Computed values

- a-TiO<sub>2</sub>-ZrO<sub>2</sub>-Y<sub>2</sub>O<sub>3</sub>-Lu<sub>2</sub>O<sub>3</sub> (33.7 mol% ZrO<sub>2</sub>, 12.7 mol% Y<sub>2</sub>O<sub>3</sub> and 7.8 mol% Lu<sub>2</sub>O<sub>3</sub>, balance TiO<sub>2</sub>): r2SCAN+rVV10 (remark: a learned potential made the glass; this method failed its lab check; its conductivities tend to be low) thermal conductivity (Allen-Feldman, 100 K) 0.457 W/m·K, thermal conductivity (Allen-Feldman, 150 K) 0.655 W/m·K, thermal conductivity (Allen-Feldman, 200 K) 0.800 W/m·K, thermal conductivity (Allen-Feldman, 250 K) 0.902 W/m·K, thermal conductivity (Allen-Feldman, 400 K) 1.07 W/m·K, thermal conductivity (Allen-Feldman, 500 K) 1.12 W/m·K
- a-Hf<sub>0.91</sub>Sc<sub>0.09</sub>O<sub>1.76</sub>N<sub>0.13</sub>: r2SCAN+rVV10 (remark: a learned potential made the glass; this method failed its lab check; its conductivities tend to be low) thermal conductivity (Allen-Feldman, 600 K) 0.983 W/m·K
- a-SiO<sub>2</sub>-La<sub>2</sub>O<sub>3</sub>-Al<sub>2</sub>O<sub>3</sub> (23.1 mol% La<sub>2</sub>O<sub>3</sub> and 5.1 mol% Al<sub>2</sub>O<sub>3</sub>, balance SiO<sub>2</sub>): r2SCAN+rVV10 (remark: a learned potential made the glass; this method failed its lab check; its conductivities tend to be low) thermal conductivity (Allen-Feldman, 600 K) 0.767 W/m·K
- amorphous Hf80Lu20 oxynitride with 50% N: r2SCAN+rVV10 (remark: a learned potential made the glass; this method failed its lab check; its conductivities tend to be low) thermal conductivity (Allen-Feldman, 600 K) 0.908 W/m·K
- a-BaO-ZrO<sub>2</sub>-TeO<sub>2</sub> (34 mol% BaO and 8 mol% ZrO<sub>2</sub>, balance TeO<sub>2</sub>): r2SCAN+rVV10 (remark: a learned potential made the glass; this method failed its lab check; its conductivities tend to be low) thermal conductivity (Allen-Feldman, 600 K) 0.436 W/m·K
- amorphous Si93N7 at 2.336 g/cm³: r2SCAN+rVV10 (remark: a learned potential made the glass; this method failed its lab check; its conductivities tend to be low) thermal conductivity (Allen-Feldman, 100 K) 0.466 W/m·K, thermal conductivity (Allen-Feldman, 150 K) 0.618 W/m·K, thermal conductivity (Allen-Feldman, 200 K) 0.704 W/m·K, thermal conductivity (Allen-Feldman, 250 K) 0.755 W/m·K, thermal conductivity (Allen-Feldman, 400 K) 0.822 W/m·K, thermal conductivity (Allen-Feldman, 500 K) 0.840 W/m·K
- a-Al<sub>0.5</sub>Hf<sub>0.5</sub>O<sub>1.32</sub>N<sub>0.29</sub>: r2SCAN+rVV10 (remark: a learned potential made the glass; this method failed its lab check; its conductivities tend to be low) thermal conductivity (Allen-Feldman, 100 K) 0.359 W/m·K, thermal conductivity (Allen-Feldman, 150 K) 0.525 W/m·K, thermal conductivity (Allen-Feldman, 200 K) 0.659 W/m·K, thermal conductivity (Allen-Feldman, 250 K) 0.762 W/m·K, thermal conductivity (Allen-Feldman, 400 K) 0.938 W/m·K, thermal conductivity (Allen-Feldman, 500 K) 0.996 W/m·K
- a-S<sub>50</sub>Te<sub>23</sub>Ge<sub>20</sub>Sb<sub>7</sub>: r2SCAN+rVV10 (remark: a learned potential made the glass; this method failed its lab check; its conductivities tend to be low) thermal conductivity (Allen-Feldman, 600 K) 0.158 W/m·K
- amorphous Ge19In11Se70: r2SCAN+rVV10 (remark: a learned potential made the glass; this method failed its lab check; its conductivities tend to be low) thermal conductivity (Allen-Feldman, 100 K) 0.132 W/m·K, thermal conductivity (Allen-Feldman, 150 K) 0.140 W/m·K, thermal conductivity (Allen-Feldman, 200 K) 0.143 W/m·K, thermal conductivity (Allen-Feldman, 250 K) 0.145 W/m·K, thermal conductivity (Allen-Feldman, 400 K) 0.147 W/m·K, thermal conductivity (Allen-Feldman, 500 K) 0.148 W/m·K
- amorphous P<sub>2</sub>O<sub>5</sub>-doped SiO<sub>2</sub> (13.6 mol% P<sub>2</sub>O<sub>5</sub>): r2SCAN+rVV10 (remark: a learned potential made the glass; this method failed its lab check; its conductivities tend to be low) thermal conductivity (Allen-Feldman, 100 K) 0.460 W/m·K, thermal conductivity (Allen-Feldman, 150 K) 0.636 W/m·K, thermal conductivity (Allen-Feldman, 200 K) 0.759 W/m·K, thermal conductivity (Allen-Feldman, 250 K) 0.849 W/m·K, thermal conductivity (Allen-Feldman, 400 K) 1.01 W/m·K, thermal conductivity (Allen-Feldman, 500 K) 1.07 W/m·K
- amorphous Bi<sub>2</sub>O<sub>3</sub>-doped TiO<sub>2</sub> (19.8 mol% Bi<sub>2</sub>O<sub>3</sub>): r2SCAN+rVV10 (remark: a learned potential made the glass; this method failed its lab check; its conductivities tend to be low) thermal conductivity (Allen-Feldman, 600 K) 1.03 W/m·K
- amorphous Si80Al20 oxide: r2SCAN+rVV10 (remark: a learned potential made the glass; this method failed its lab check; its conductivities tend to be low) thermal conductivity (Allen-Feldman, 100 K) 0.463 W/m·K, thermal conductivity (Allen-Feldman, 150 K) 0.651 W/m·K, thermal conductivity (Allen-Feldman, 200 K) 0.782 W/m·K, thermal conductivity (Allen-Feldman, 250 K) 0.878 W/m·K, thermal conductivity (Allen-Feldman, 400 K) 1.05 W/m·K, thermal conductivity (Allen-Feldman, 500 K) 1.11 W/m·K